Calculated properties

| Formula | Case | Theory | Remark | Result |
|---|---|---|---|---|
| aq. reaction producing Si(GeH3)3(ONH2) + H2 from NH2OH + SiH(GeH3)3 | in pure water, 1 M undissociated molecules, continuum solvation only | DLPNO-CCSD(T)/CBS//B3LYP-D4 plus ωB97M-V/SMD solvation | checked against only a few measurements | Δ_rG(25 °C) -32.2 kJ mol⁻¹ |
| the aqueous reaction S(O)2(OH)(OOH) + SiH(SiH3)(OSiH3)2 → H2SO4 + Si(OH)(SiH3)(OSiH3)2 | undissociated molecules at 1 mol/L in pure water, no explicit solvent | PBE0-D3(BJ)/SMD//B3LYP-D4 | checked against only a few measurements | Δ_rG(25 °C) -464.0 kJ mol⁻¹ |
| solution-phase reaction HF + Si(OH)3(OSiF(OH)2) → SiF(OH)3 + SiF(OH)3 (solvent: water) | in pure water, 1 M undissociated molecules, continuum solvation only | DLPNO-CCSD(T)/CBS//B3LYP-D4 plus ωB97M-V/SMD solvation | checked against only a few measurements; the continuum hydrates HF too weakly | Δ_rG(25 °C) -31.2 kJ mol⁻¹ |
| aqueous reaction Si(OH)2(NHSiH3)(OP(O)(OH)2) + H2O2 → SiH3(NH2) + Si(OH)2(OOH)(OP(O)(OH)2) | in pure water, 1 M undissociated molecules, continuum solvation only | PBE0-D3(BJ)/SMD//B3LYP-D4 | checked against only a few measurements | Δ_rG(25 °C) -7.5 kJ mol⁻¹ |
| reaction H2O2(aq) + Si(OH)3(Si(GeH3)(SiH3)2)(aq) → H2O(aq) + Si(OH)3(OSi(GeH3)(SiH3)2)(aq) | in pure water, 1 M undissociated molecules, continuum solvation only | DLPNO-CCSD(T)/CBS//B3LYP-D4 plus ωB97M-V/SMD solvation | checked against only a few measurements | Δ_rG(25 °C) -522.6 kJ mol⁻¹ |
| aq. reaction producing SiH2(OH)(CH3) + H2 from SiH3(CH3) + H2O | in pure water, 1 M undissociated molecules, continuum solvation only | ωB97M-V/C-PCM//B3LYP-D4 | checked against only a few measurements | Δ_rG(25 °C) -73.0 kJ mol⁻¹ |
| aq. reaction producing H2SO4 + GeH(OH)2(OGeH3) from S(O)2(OH)(OOH) + GeH(OH)2(GeH3) | in pure water, 1 M undissociated molecules, continuum solvation only | DLPNO-CCSD(T)/CBS//B3LYP-D4 plus ωB97M-V/SMD solvation | checked against only a few measurements | Δ_rG(25 °C) -401.2 kJ mol⁻¹ |
| aq. reaction producing HCl + SiH2(OH)(OAsH2) from HOCl + SiH2(OH)(AsH2) | in pure water, 1 M undissociated molecules, continuum solvation only | LC-ωPBE-D3(BJ)/SMD//B3LYP-D4 | checked against only a few measurements | Δ_rG(25 °C) -298.7 kJ mol⁻¹ |
| aqueous reaction SiF3(C≡CH) + H2O → C2H2 + SiF3(OH) | in pure water, 1 M undissociated molecules, continuum solvation only | LC-ωPBE-D3(BJ)/SMD//B3LYP-D4 | checked against only a few measurements | Δ_rG(25 °C) -72.9 kJ mol⁻¹ |
| formation of In(OH)2(NH2)(H2O) and InF2(OH)(H2O) from H2O and In(OH)2(NHInF2(H2O))(H2O) in aqueous solution | in pure water, 1 M undissociated molecules, continuum solvation only | LC-ωPBE-D3(BJ)/SMD//B3LYP-D4 | checked against only a few measurements | Δ_rG(25 °C) 14.4 kJ mol⁻¹ |
| aq. reaction producing SiF3(OSiF3) + H2O from SiF3(SiF3) + H2O2 | in pure water, 1 M undissociated molecules, continuum solvation only | LC-ωPBE-D3(BJ)/SMD//B3LYP-D4 | checked against only a few measurements | Δ_rG(25 °C) -570.4 kJ mol⁻¹ |
| aqueous-phase reaction with reactants H3PO4 + Si(OH)3(OIn(OH)2(H2O)) and products P(O)(OH)2(OIn(OH)2(H2O)) + Si(OH)4 | in pure water, 1 M undissociated molecules, continuum solvation only | LC-ωPBE-D3(BJ)/SMD//B3LYP-D4 | checked against only a few measurements | Δ_rG(25 °C) -31.8 kJ mol⁻¹ |
| the aqueous reaction H2O + H16Ge10O (SMILES [OH][Ge]12[GeH2][GeH]3[GeH2][GeH]([GeH2][GeH]([GeH2]3)[GeH2]1)[GeH2]2) → H18Ge10O2 (SMILES [OH][Ge]1([OH])[GeH2][GeH]2[GeH2][GeH]([GeH3])[GeH2][GeH]([GeH2]2)[GeH2]1) | undissociated molecules at 1 mol/L in pure water, no explicit solvent | LC-ωPBE-D3(BJ)/SMD//B3LYP-D4 | checked against only a few measurements | Δ_rG(25 °C) 28.5 kJ mol⁻¹ |
| aq. reaction producing H2SO4 + Ge(GeH3)3(OGeH3) from S(O)2(OH)(OOH) + Ge(GeH3)4 | in pure water, 1 M undissociated molecules, continuum solvation only | ωB97M-V/C-PCM//B3LYP-D4 | checked against only a few measurements | Δ_rG(25 °C) -343.7 kJ mol⁻¹ |
| formation of SnF2Cl(OH) and Sn(OH)4 from HCl and Sn(OH)3(OSnF2(OH)) in an aqueous medium | in pure water, 1 M undissociated molecules, continuum solvation only | LC-ωPBE-D3(BJ)/SMD//B3LYP-D4 | checked against only a few measurements | Δ_rG(25 °C) -56.6 kJ mol⁻¹ |
| aq. reaction producing SiH(OH)(CH3)2 + H2 from SiH2(CH3)2 + H2O | in pure water, 1 M undissociated molecules, continuum solvation only | DLPNO-CCSD(T)/CBS//B3LYP-D4 plus ωB97M-V/SMD solvation | checked against only a few measurements | Δ_rG(25 °C) -71.5 kJ mol⁻¹ |
| reaction Si(OH)3(OC(O)(CH3)) + H2O = CH3COOH + Si(OH)4 (aqueous, as written) | in pure water, 1 M undissociated molecules, continuum solvation only | r²SCAN-D4/SMD//B3LYP-D4 | checked against only a few measurements | Δ_rG(25 °C) -24.7 kJ mol⁻¹ |
| the aqueous reaction H3PO4 + Si(SiH3)(OSiH3)3 → Si(SiH3)(OSiH3)2(OP(O)(OH)2) + SiH3(OH) | undissociated molecules at 1 mol/L in pure water, no explicit solvent | ωB97M-V/SMD//B3LYP-D4 | checked against only a few measurements | Δ_rG(25 °C) 13.0 kJ mol⁻¹; E_el(products) − E_el(reactants) -0.5 kJ mol⁻¹ |
| aqueous reaction H3PO4 + H8O7Si5 (SMILES O[Si]12O[SiH2]O[SiH](O[SiH2]O1)O[SiH2]O2) → H2O + H9O10PSi5 (SMILES O=P(O)(O)O[Si]12O[SiH2]O[SiH](O[SiH2]O1)O[SiH2]O2) | in pure water, 1 M undissociated molecules, continuum solvation only | LC-ωPBE-D3(BJ)/SMD//B3LYP-D4 | checked against only a few measurements | Δ_rG(25 °C) 12.6 kJ mol⁻¹ |
| the aqueous reaction H2O2 + TiF3(NH2) → NH3 + TiF3(OOH) | undissociated molecules at 1 mol/L in pure water, no explicit solvent | ωB97M-V/C-PCM//B3LYP-D4 | checked against only a few measurements | Δ_rG(25 °C) -53.6 kJ mol⁻¹ |
| aq. reaction producing SiF3(OSiH3) + H2SO4 from SiF3(SiH3) + S(O)2(OH)(OOH) | in pure water, 1 M undissociated molecules, continuum solvation only | ωB97M-V/SMD//B3LYP-D4 | checked against only a few measurements | Δ_rG(25 °C) -556.0 kJ mol⁻¹; E_el(products) − E_el(reactants) -563.4 kJ mol⁻¹ |
| aq. reaction producing GeH4 + GeF2(OH)(GeH3) from HF + GeF(OH)(GeH3)2 | in pure water, 1 M undissociated molecules, continuum solvation only | LC-ωPBE-D3(BJ)/SMD//B3LYP-D4 | checked against only a few measurements; the continuum hydrates HF too weakly | Δ_rG(25 °C) -47.8 kJ mol⁻¹ |
| aq. reaction producing SiF(OH)3 + SiH3(PH2) from HF + Si(OH)3(SiH2PH2) | in pure water, 1 M undissociated molecules, continuum solvation only | LC-ωPBE-D3(BJ)/SMD//B3LYP-D4 | checked against only a few measurements; the continuum hydrates HF too weakly | Δ_rG(25 °C) -146.0 kJ mol⁻¹ |
| aq. reaction producing Si(OH)(OCH3)(OSiH3)2 + H2O from Si(OH)(CH3)(OSiH3)2 + H2O2 | in pure water, 1 M undissociated molecules, continuum solvation only | r²SCAN-D4/SMD//B3LYP-D4 | checked against only a few measurements | Δ_rG(25 °C) -318.7 kJ mol⁻¹ |
| aq. reaction producing HCl + SiH2(OH)(OSbH2) from HOCl + SiH2(OH)(SbH2) | in pure water, 1 M undissociated molecules, continuum solvation only | LC-ωPBE-D3(BJ)/SMD//B3LYP-D4 | checked against only a few measurements | Δ_rG(25 °C) -336.3 kJ mol⁻¹ |
| the aqueous reaction NH2OH + GeH3(GeH3) → GeH2(GeH3)(ONH2) + H2 | undissociated molecules at 1 mol/L in pure water, no explicit solvent | r²SCAN-D4/SMD//B3LYP-D4 | checked against only a few measurements | Δ_rG(25 °C) 5.4 kJ mol⁻¹ |
| aq. reaction producing CH3F + SiF3(OH) from SiF3(CH2F) + H2O | in pure water, 1 M undissociated molecules, continuum solvation only | PBE0-D3(BJ)/SMD//B3LYP-D4 | checked against only a few measurements | Δ_rG(25 °C) -117.1 kJ mol⁻¹ |
| the aqueous reaction H2O + Al(OH)2(NH2)(H2O) → NH3 + Al(OH)3(H2O) | undissociated molecules at 1 mol/L in pure water, no explicit solvent | ωB97M-V/SMD//B3LYP-D4 | checked against only a few measurements | Δ_rG(25 °C) 25.0 kJ mol⁻¹; E_el(products) − E_el(reactants) 41.6 kJ mol⁻¹ |
| the aqueous reaction H2O + Si(OH)3(PH2) → Si(OH)4 + PH3 | undissociated molecules at 1 mol/L in pure water, no explicit solvent | PBE0-D3(BJ)/SMD//B3LYP-D4 | checked against only a few measurements | Δ_rG(25 °C) -83.3 kJ mol⁻¹ |
| reaction CH3C(O)OOH(aq) + SiF3(SiH(SiH3)2)(aq) → CH3COOH(aq) + SiF3(OSiH(SiH3)2)(aq) | in pure water, 1 M undissociated molecules, continuum solvation only | ωB97M-V/C-PCM//B3LYP-D4 | checked against only a few measurements | Δ_rG(25 °C) -514.0 kJ mol⁻¹ |
| aq. reaction producing Ge(OH)3(ONH2) + SiH4 from NH2OH + Ge(OH)3(SiH3) | in pure water, 1 M undissociated molecules, continuum solvation only | PBE0-D3(BJ)/SMD//B3LYP-D4 | checked against only a few measurements | Δ_rG(25 °C) -3.1 kJ mol⁻¹ |
| the aqueous reaction Si(OH)2(NH2)2 + H2O2 → NH3 + Si(OH)2(NH2)(OOH) | undissociated molecules at 1 mol/L in pure water, no explicit solvent | ωB97M-V/SMD//B3LYP-D4 | checked against only a few measurements | Δ_rG(25 °C) -27.3 kJ mol⁻¹; E_el(products) − E_el(reactants) -28.4 kJ mol⁻¹ |